crystal, space group, functional, formation energy of a 5 nm nanoparticle from MLIP-relaxed slabs (no DFT relaxation) [eV/atom]
Ta₁₀Te₅Se₁₃, Cm, "r2SCAN+rVV10, with faces that a learned potential relaxed and DFT didn't", -0.625